First-principles data

[DFT-PBEsol] In6P5As in P3m1: density = 4.921 g/cm³, mean distance to the nearest neighbour = 2.551 Å, lattice constant a = 4.181 Å, lattice constant c = 20.48 Å, mean distance from the In site to its 4 nearest neighbours = 2.560 Å
[DFT-PBEsol] Fe3Ge in Pm-3m, -1% uniaxial strain along [110]: density = 8.597 g/cm³, mean distance to the nearest neighbour = 2.518 Å, shortest distance from Fe to its first shell of neighbours = 2.518 Å, longest distance from Fe to its first shell of neighbours = 2.547 Å, mean transverse strain = 0.340 %
[DFT-PBEsol] Co3Pt2 in C2/m: density = 15.13 g/cm³, mean distance to the nearest neighbour = 2.526 Å, lattice constant a = 8.201 Å, lattice constant b = 3.680 Å, lattice constant c = 5.775 Å, β of the conventional cell = 134.4 °
[rev-vdW-DF2] MnSbTe3 in C2/m: density = 6.381 g/cm³, mean distance to the nearest neighbour = 2.727 Å, lattice constant a = 7.313 Å, lattice constant b = 12.37 Å, lattice constant c = 6.763 Å, β of the conventional cell = 107.8 °
[DFT-PBEsol] Gd2GaAlO6 in R3: density = 7.126 g/cm³, mean distance to the nearest neighbour = 2.001 Å, lattice constant a = 5.313 Å, lattice constant c = 14.51 Å, mean distance from the Gd site to its 6 nearest neighbours = 2.314 Å
[DFT-PBEsol] Lu3TaO7 in C2221: density = 9.739 g/cm³, mean distance to the nearest neighbour = 2.074 Å, lattice constant a = 7.419 Å, lattice constant b = 10.30 Å, lattice constant c = 7.296 Å, mean distance from the Lu site to its first shell of neighbours = 2.284 Å
[DFT (r2SCAN)] HfTa2C3 in P2_1/m: density = 13.85 g/cm³, mean distance to the nearest neighbour = 2.248 Å, lattice constant a = 5.537 Å, lattice constant b = 3.194 Å, lattice constant c = 7.814 Å, β of the conventional cell = 90.04 °
[DFT-PBE] CrNbO4 in Cmmm, AFM stacking of FM (010) layers: density = 5.255 g/cm³, mean distance to the nearest neighbour = 1.994 Å
[DFT-PBEsol] SrSnPCl in R3m: density = 3.943 g/cm³, mean distance to the nearest neighbour = 2.790 Å, lattice constant a = 4.082 Å, lattice constant c = 23.88 Å, mean distance from the Sr site to its 6 nearest neighbours = 2.935 Å
[DFT-PBE] La2CoHfO6 in Fm-3m (remark: not the ground state): density = 7.705 g/cm³, mean distance to the nearest neighbour = 2.175 Å, lattice constant a = 8.077 Å, mean distance from the Hf site to its 6 nearest neighbours = 2.038 Å
[DFT (r2SCAN)] zincblende CdTe in F-43m, under biaxial strain of -0.75% in the (001) plane: density = 5.680 g/cm³, mean distance to the nearest neighbour = 2.835 Å, shortest distance from Te to its first shell of neighbours = 2.835 Å, longest distance from Te to its first shell of neighbours = 2.835 Å, strain normal to the (001) plane = 0.998 % [experiment: unstrained CdTe (cubic, F-43m): density 5.86 g/cm³]
[DFT (r2SCAN)] HfZr3Se8 in P1: density = 6.336 g/cm³, mean distance to the nearest neighbour = 2.668 Å, lattice constant a = 6.434 Å, lattice constant b = 6.669 Å, lattice constant c = 6.706 Å, mean distance from the Se site to its first shell of neighbours = 2.748 Å
[DFT-PBEsol] Mg2ZnPb2 in P2/c: density = 7.009 g/cm³, mean distance to the nearest neighbour = 2.821 Å, lattice constant a = 6.460 Å, lattice constant b = 6.219 Å, lattice constant c = 6.950 Å, β of the conventional cell = 116.3 °
[DFT-PBE] Ru4Pb3Si in R3: density = 12.11 g/cm³, mean distance to the nearest neighbour = 2.529 Å, lattice constant a = 7.573 Å, lattice constant c = 8.727 Å, mean distance from the Pb site to its 13 nearest neighbours = 3.045 Å
[DFT-PBEsol] ordered Cd0.5Hg0.5O in P3m1: density = 8.497 g/cm³, mean distance to the nearest neighbour = 2.213 Å, lattice constant a = 3.704 Å, lattice constant c = 5.674 Å, mean distance from the Cd site to its 4 nearest neighbours = 2.205 Å
[DFT-PBE] Ta2WSi6 in C222: density = 9.179 g/cm³, mean distance to the nearest neighbour = 2.565 Å, lattice constant a = 4.742 Å, lattice constant b = 8.300 Å, lattice constant c = 6.566 Å, mean distance from the W site to its 10 nearest neighbours = 2.685 Å
[DFT (r2SCAN)] GeSi5C6 in P3m1: density = 3.727 g/cm³, mean distance to the nearest neighbour = 1.892 Å, lattice constant a = 3.103 Å, lattice constant c = 15.23 Å, mean distance from the Ge site to its 4 nearest neighbours = 1.941 Å
[DFT (r2SCAN)] InS in F-43m: density = 3.998 g/cm³, mean distance to the nearest neighbour = 2.706 Å, lattice constant a = 6.249 Å, shortest distance from In to another atom = 2.706 Å [experiment: InS (orthorhombic, Pnnm): density 5.2 g/cm³ (298 K)]
[DFT-PBE] corundum-type Ti2O3 in R-3c: density = 4.525 g/cm³, mean distance to the nearest neighbour = 2.022 Å, lattice constant a = 5.105 Å, lattice constant c = 14.02 Å, mean distance from the Ti site to its 6 nearest neighbours = 2.052 Å [experiment: density 4.53 g/cm³ (298 K), a = 5.16, c = 13.57 Å]
[DFT-PBE] Ge4C in C2/m: density = 5.360 g/cm³, mean distance to the nearest neighbour = 2.134 Å, lattice constant a = 19.46 Å, lattice constant b = 3.729 Å, lattice constant c = 5.362 Å, β of the conventional cell = 105.5 °
[DFT-PBEsol] CsKPb2I6 in P4/mmm: density = 4.588 g/cm³, mean distance to the nearest neighbour = 3.377 Å, lattice constant a = 6.248 Å, lattice constant c = 12.50 Å, mean distance from the K site to its 12 nearest neighbours = 4.389 Å
[DFT-PBE] Ba2TiMoO6 in Fm-3m: density = 6.410 g/cm³, mean distance to the nearest neighbour = 2.191 Å, lattice constant a = 8.109 Å, mean distance from the Ba site to its 12 nearest neighbours = 2.867 Å
[DFT-PBEsol] YB6 in Pm-3m: density = 3.770 g/cm³, mean distance to the nearest neighbour = 1.817 Å, lattice constant a = 4.076 Å, mean distance from the Y site to its 24 nearest neighbours = 2.994 Å [experiment: density 3.72 g/cm³ (288 K), a = 4.113 Å (cubic, CsCl type)]
[DFT-PBE] KLi2AuO2 in Imm2: density = 4.896 g/cm³, mean distance to the nearest neighbour = 2.079 Å